Computed values

Within CHGNet 0.3.0 (machine-learned potential), Rb2TiF5 (space group Immm) is found to have a cell volume per atom of 20 Å^3/atom.